First-principles data

We ran r2SCAN molecular dynamics on one impact of a neutral 25 eV H atom on amorphous SiO2 with a free OH surface concentration of 1.4 × 10¹⁴ cm⁻² (perpendicular impact on a slab at 0 K, lateral offsets of 0.34 Å from O lying 0.6 Å below the uppermost host atom and 1.46 Å from Si lying 1.2 Å below it, depth negative above that atom) (remark: one trajectory, not a mean; a learned potential made the glass) and found that its projectile KE after 5.2 fs is 21.29 eV, its projectile KE after 6.2 fs is 22.20 eV, its projectile KE after 15.8 fs is 22.34 eV, its projectile KE after 26.4 fs is 19.33 eV, its projectile KE after 37.8 fs is 20.42 eV and its projectile KE after 48 fs is 20.32 eV.
When one impact of a neutral 25 eV Ar atom on (-111)-oriented hydroxylated monoclinic HfO2 with 2.3 terminal and 2.3 bridging OH per nm², after 4.6 per nm² of its OH were swapped for F (θi = 0°, b = 1.81 Å from O at −0.2 Å and 0.91 Å from O at −1.0 Å relative to the top, T_slab = 0 K, depth positive below the host's top atom and negative above) is calculated with r2SCAN molecular dynamics (remark: one trajectory, not a mean), the projectile KE after 1.2 fs is 25.03 eV, the projectile KE after 7.1 fs is 25.06 eV, the projectile KE after 13 fs is 24.98 eV, the projectile KE after 18.9 fs is 24.16 eV, the projectile KE after 24.9 fs is 20.08 eV and the projectile KE after 32.8 fs is 6.90 eV.
When one impact of a neutral 75 eV Ar atom on p(2×2)-reconstructed Si(100) (initially bare, buckled dimers) after an uptake of 13.5 F atoms nm⁻² (impact along the surface normal, aimed at 0.1 Å from the centre of the broadest gap between the top-lying atoms, b = 1.44 Å relative to F 0.5 Å below the top and b = 0.89 Å relative to Si 3.5 Å below the top, slab at 0 K, depths from the host's highest atom, sign negative above it) is calculated with r2SCAN molecular dynamics (remark: one trajectory, not a mean), the projectile KE after 0.7 fs is 75.03 eV, the projectile KE after 4.1 fs is 75.00 eV, the projectile KE after 7.5 fs is 74.77 eV, the projectile KE after 10.9 fs is 73.68 eV, the projectile KE after 14.4 fs is 70.14 eV and the projectile KE after 17.9 fs is 66.22 eV.